Calculated properties

rev-vdW-DF2//r²SCAN+rVV10 predicts that the reaction [C6H17N2Si]* + Ru(acac)2(CO)2 → [C6H17N2Si]Ru(acac)2(CO)* + CO (Ru(acac)2(CO)2 = bis(acetylacetonato)dicarbonylruthenium) at a full inhibitor layer of bis(dimethylamino)dimethylsilane (bound by SiMe2(NMe2)2 → SiC6H17N2* + ½ H2; 1.9 per nm²) on clean (0001) surface of ruthenium (lateral cell area: 1.57 nm²) (remark: not checked against measurements; from a constrained structure, not a true saddle) has a transition-state energy (relative to the separated reactants) of 1.51 eV and an activation barrier (from the adsorbed state) of 2.13 eV.

rev-vdW-DF2//r²SCAN+rVV10 gives the reaction Si-H* + Ru(tmm)(CO)3 → Si-Ru(CO)3(tmm·H)* (Ru(tmm)(CO)3 = tricarbonyl(trimethylenemethane)ruthenium) at a full inhibitor layer of (dimethylamino)trimethylsilane (bound by SiMe3(NMe2) + H* → SiC3H9* + C2H7N; 3.4 per nm²), less one molecule per cell, on Si(100)-(2×1), with one OH and one H on each dimer, and every OH on the same side of the row (1.18 nm² cell) (remark: not checked against measurements; its electronic state is in doubt) a transition-state energy (relative to the separated reactants) of 2.27 eV, an activation barrier (from the adsorbed state) of 2.97 eV and a shift of the transition-state energy by the inhibitor (inhibited less uninhibited surface, each at its best site) of 1.16 eV.

r²SCAN+rVV10 gives the reaction MoCl5 → MoCl4* + Cl* at a full inhibitor layer of phenylphosphonic acid (bound by PhPO3H2 + OH* → PC6H6O3* + H2O; 3.6 per nm²), less one molecule per cell, on amorphous Al2O3 with 7.2 OH per nm² (1.11 nm² cell) (remark: not checked against measurements; an unconfirmed saddle; one patch of a glass that a learned potential made; the reference layer relaxed to a lower form; the slab has a lower form) a transition-state energy (relative to the separated reactants) of 0.76 eV, an activation barrier (from the adsorbed state) of 1.89 eV and a shift of the transition-state energy by the inhibitor (inhibited less uninhibited surface, each at its best site) of 2.52 eV.

ωB97M-V//r²SCAN+rVV10 predicts that the reaction [C7H17NO2Si]H* + Hf(NMe2)4 → [C7H17NO2Si]Hf(NMe2)3* + HNMe2 (Hf(NMe2)4 = tetrakis(dimethylamido)hafnium) at a full inhibitor layer of (3-aminopropyl)triethoxysilane (bound by APTES + H* → SiC7H18NO2* + C2H6O; 1.7 per nm²), less one molecule per cell, on amorphous HfO2 with 6.7 OH per nm² (1.19 nm² cell) (remark: not checked against measurements; one patch of a glass that a learned potential made; the reference layer relaxed to a lower form) has a transition-state energy (relative to the separated reactants) of 0.28 eV, an activation barrier (from the adsorbed state) of 1.85 eV, a reaction energy (from the separated reactants to the adsorbed products) of -0.86 eV and a reaction energy (from the separated reactants to the separated products) of -0.18 eV.

ωB97M-V//r²SCAN+rVV10 predicts that the reaction [C4H12NSi]* + RuCpEt(CO)2 → [C4H12NSi]Ru(C5H5)Et(CO)* + CO (RuCpEt(CO)2 = dicarbonyl(cyclopentadienyl)(ethyl)ruthenium) at a full inhibitor layer of bis(dimethylamino)dimethylsilane (bound by SiMe2(NMe2)2 + H* → SiC4H12N* + C2H7N; 2.1 per nm²) on amorphous SiO2 with 4.1 OH per nm² (1.45 nm² cell) (remark: not checked against measurements; from a constrained structure, not a true saddle; one patch of a glass that a learned potential made; the slab has a lower form) has a transition-state energy (relative to the separated reactants) of 1.67 eV and an activation barrier (from the adsorbed state) of 2.50 eV.

r²SCAN+rVV10 predicts that the reaction [C6H6N]* + InCp → C5H5* + [C6H6N]In (InCp = (cyclopentadienyl)indium) at a full inhibitor layer of aniline (bound by aniline → C6H6N* + ½ H2; 4.5 per nm²) on bare TiN(100) surface (lateral cell area: 1.78 nm²) (remark: not checked against measurements; from a constrained structure, not a true saddle) has a transition-state energy (relative to the separated reactants) of 3.70 eV.

rev-vdW-DF2//r²SCAN+rVV10 predicts that the reaction Hf(NMe2)4 → C8H23HfN4* + H* (by C-H scission; Hf(NMe2)4 = tetrakis(dimethylamido)hafnium) at a full inhibitor layer of butanal (bound by butanal → C4H7O* + ½ H2; 6.1 per nm²), less one molecule per cell, on clean (0001) surface of cobalt (lateral cell area: 1.47 nm²) (remark: not checked against measurements; an unconfirmed saddle; the inhibitors move aside, over an unknown barrier; the reference layer relaxed to a lower form) has a transition-state energy (relative to the separated reactants) of 1.30 eV and an activation barrier (from the adsorbed state) of 1.85 eV.

r²SCAN+rVV10 gives the reaction N-H* + CCTBA → N-Co2(CO)6(C6H10·H)* (with further changes of bonds; CCTBA = dicobalt hexacarbonyl tert-butylacetylene) on amorphous Si₃N₄ with surface densities of 4.3 NH₂ and 4.3 NH per nm² (lateral cell area: 1.16 nm²) (remark: this method missed its lab check on barriers; a higher saddle may lie on the way; a lower path may exist; its edge-sharing tetrahedra may be unusually reactive; one patch of a glass that a learned potential made; the slab has a lower form) a transition-state energy (relative to the separated reactants) of 1.40 eV.

r²SCAN+rVV10 gives the reaction Ru(EtCp)2 → C14H17Ru* + H* (by C-H scission, on the surface's metal atoms; Ru(EtCp)2 = bis(ethylcyclopentadienyl)ruthenium) at a full inhibitor layer of (dimethylamino)trimethylsilane (bound by SiMe3(NMe2) → SiC5H14N* + ½ H2; 2.0 per nm²), less one molecule per cell, on bare W₂N(001) (tetragonal, β-Mo₂N-type) (lateral cell area: 1.46 nm²) (remark: not checked against measurements; an unconfirmed saddle; its electronic state is in doubt; the slab has a lower form) a transition-state energy (relative to the separated reactants) of -0.59 eV, an activation barrier (from the adsorbed state) of 0.54 eV and a shift of the transition-state energy by the inhibitor (inhibited less uninhibited surface, each at its best site) of 3.63 eV.

optB88-vdW//r²SCAN+rVV10 predicts that the reaction [C4H9O3P]H* + HfCl4 → [C4H9O3P]HfCl3* + HCl at a full inhibitor layer of butylphosphonic acid (bound by BuPO3H2 → PC4H10O3* + ½ H2; 4.8 per nm²) on clean (111) surface of platinum (lateral cell area: 1.67 nm²) (remark: not checked against measurements; from a constrained structure, not a true saddle) has a transition-state energy (relative to the separated reactants) of -0.22 eV and an activation barrier (from the adsorbed state) of 0.73 eV.

optB88-vdW//r²SCAN+rVV10 gives the reaction Ru(tmm)(CO)3 → Ru(tmm)(CO)2* + CO* (Ru(tmm)(CO)3 = tricarbonyl(trimethylenemethane)ruthenium) at a full inhibitor layer of butanoic acid (bound by nPrCOOH → C4H7O2* + ½ H2; 6.1 per nm²) on clean (111) surface of copper (lateral cell area: 1.48 nm²) (remark: not checked against measurements; a higher saddle may lie on the way; a surface atom is drawn up, over an unknown barrier; an unconfirmed saddle; the inhibitors move aside, over an unknown barrier) a transition-state energy (relative to the separated reactants) of 2.27 eV, an activation barrier (from the adsorbed state) of 2.81 eV and a shift of the transition-state energy by the inhibitor (inhibited less uninhibited surface, each at its best site) of 2.31 eV.

optB88-vdW//r²SCAN+rVV10 predicts that the reaction MoO2Cl2 → MoO2Cl* + Cl* at a full inhibitor layer of aniline (bound by aniline → C6H6N* + ½ H2; 2.7 per nm²), less one molecule per cell, on bare W(110) (1.48 nm² cell) (remark: not checked against measurements) has a transition-state energy (relative to the separated reactants) of -4.79 eV, an activation barrier (from the adsorbed state) of 0.42 eV and a reaction energy (from the separated reactants to the adsorbed products) of -4.88 eV.

rev-vdW-DF2//r²SCAN+rVV10 predicts that the reaction O-H* + MoCl5 → O-MoCl4* + HCl at a full inhibitor layer of butanethiol (bound by BuSH + OH* → C4H9S* + H2O; 3.1 per nm²), less one molecule per cell, on a-Ta₂O₅ (4.7 OH/nm²) (lateral cell area: 1.27 nm²) (remark: not checked against measurements; from a constrained structure, not a true saddle; one patch of a glass that a learned potential made; the products lie above the transition state; the slab has a lower form) has a transition-state energy (relative to the separated reactants) of -0.39 eV and a shift of the transition-state energy by the inhibitor (inhibited less uninhibited surface, each at its best site) of 1.55 eV.

rev-vdW-DF2//r²SCAN+rVV10 predicts that the reaction HfCl4 → HfCl3* + Cl* at a full inhibitor layer of aniline (bound by aniline + OH* → C6H6N* + H2O; 3.3 per nm²), less one molecule per cell, on hydroxylated (0001) face of hexagonal La₂O₃ at an areal OH density of 10.0 nm⁻² (lateral cell area: 1.20 nm²) (remark: not checked against measurements; from a constrained structure, not a true saddle; the inhibitors move aside, over an unknown barrier; the slab has a lower form; the surface has many forms, and lower ones may exist) has a transition-state energy (relative to the separated reactants) of -1.00 eV, an activation barrier (from the adsorbed state) of 0.47 eV and a shift of the transition-state energy by the inhibitor (inhibited less uninhibited surface, each at its best site) of 1.73 eV.

optB88-vdW//r²SCAN+rVV10 predicts that the reaction Mo(CO)6 → Mo(CO)6* (between the inhibitors) at a full inhibitor layer of iodoethane (bound by EtI → C2H5* + I*; 2.6 per nm²) on clean (110) surface of molybdenum (lateral cell area: 1.54 nm²) (remark: not checked against measurements; the inhibitors move aside, over an unknown barrier; the top is only an upper limit; the top may be a constrained point on the way into the layer) has a transition-state energy (relative to the separated reactants) of -0.23 eV and an activation barrier (from the adsorbed state) of 0.41 eV.

optB88-vdW//r²SCAN+rVV10 predicts that the reaction Ru(tmm)(CO)3 → Ru(tmm)(CO)2* + CO (Ru(tmm)(CO)3 = tricarbonyl(trimethylenemethane)ruthenium) at a full inhibitor layer of aniline (bound by aniline + OH* → C6H6N* + H2O; 2.7 per nm²), less one molecule per cell, on amorphous MoO3 with 4.1 OH per nm² (a model of molybdenum's native oxide) (1.46 nm² cell) (remark: not checked against measurements; from a constrained structure, not a true saddle; one patch of a glass that a learned potential made) has a transition-state energy (relative to the separated reactants) of 0.78 eV, an activation barrier (from the adsorbed state) of 2.00 eV and a shift of the transition-state energy by the inhibitor (inhibited less uninhibited surface, each at its best site) of 0.30 eV.

rev-vdW-DF2//r²SCAN+rVV10 gives the reaction Ru(EtCp)2 → C14H17Ru* + H* (by C-H scission; Ru(EtCp)2 = bis(ethylcyclopentadienyl)ruthenium) at a full inhibitor layer of aniline (bound by aniline → C6H6N* + ½ H2; 3.0 per nm²) on bare Rh(111) (0.99 nm² cell) (remark: not checked against measurements; its electronic state is in doubt; r2SCAN+rVV10's magnetism here may be an artefact) a transition-state energy (relative to the separated reactants) of 0.87 eV, a shift of the transition-state energy by the inhibitor (inhibited less uninhibited surface, each at its best site) of 2.30 eV and a reaction energy (from the separated reactants to the adsorbed products) of 0.66 eV.

rev-vdW-DF2//r²SCAN+rVV10 gives the reaction O-H* + HfCl4 → O-HfCl3* + HCl at a full inhibitor layer of (dimethylamino)trimethylsilane (bound by SiMe3(NMe2) + H* → SiC3H9* + C2H7N; 2.8 per nm²) on (0001) surface of wurtzite CoO bearing 5.7 bridging OH groups per square nanometre, representing cobalt native oxide (lateral cell area: 1.40 nm²) (remark: not checked against measurements; from a constrained structure, not a true saddle; the inhibitors move aside, over an unknown barrier; the top may be a constrained point on the way into the layer; this method nearly closes the oxide's gap) a transition-state energy (relative to the separated reactants) of 1.27 eV and a shift of the transition-state energy by the inhibitor (inhibited less uninhibited surface, each at its best site) of 3.32 eV.

optB88-vdW//r²SCAN+rVV10 gives the reaction MoO2Cl2 → MoO2Cl* + Cl* at a full inhibitor layer of (dimethylamino)trimethylsilane (bound by SiMe3(NMe2) → SiC5H14N* + H*; 2.7 per nm²) on clean CoSi₂(111) surface with Si-Co-Si trilayer termination (lateral cell area: 1.10 nm²) (remark: not checked against measurements; the inhibitors move aside, over an unknown barrier; the top may be a constrained point on the way into the layer) a transition-state energy (relative to the separated reactants) of 0.02 eV and a shift of the transition-state energy by the inhibitor (inhibited less uninhibited surface, each at its best site) of 2.46 eV.

rev-vdW-DF2//r²SCAN+rVV10 gives the reaction MoO2Cl2 → MoO2Cl2* (between the inhibitors) at a full inhibitor layer of butanethiol (bound by BuSH → C4H9S* + H*; 4.4 per nm²), less one molecule per cell, on adsorbate-free (010) face of NiSi (Miller indices referred to the Pnma cell with b shortest) (lateral cell area: 1.13 nm²) (remark: not checked against measurements; the reference layer relaxed to a lower form; the slab has a lower form; the top may be a constrained point on the way into the layer) a transition-state energy (relative to the separated reactants) of -0.17 eV and an activation barrier (from the adsorbed state) of 0.41 eV.

r²SCAN+rVV10 predicts that the reaction Ru(tmm)(CO)3 → Ru(tmm)(CO)2* + CO (Ru(tmm)(CO)3 = tricarbonyl(trimethylenemethane)ruthenium) at a full inhibitor layer of (dimethylamino)trimethylsilane (bound by SiMe3(NMe2) + H* → SiC3H9* + C2H7N; 2.8 per nm²), less one molecule per cell, on hydroxylated wurtzite ZnO(0001), with 5.6 bridging OH per nm² (1.44 nm² cell) (remark: not checked against measurements; from a constrained structure, not a true saddle; the polar slab has an unscreened field) has a transition-state energy (relative to the separated reactants) of 0.87 eV, an activation barrier (from the adsorbed state) of 1.73 eV and a shift of the transition-state energy by the inhibitor (inhibited less uninhibited surface, each at its best site) of 0.35 eV.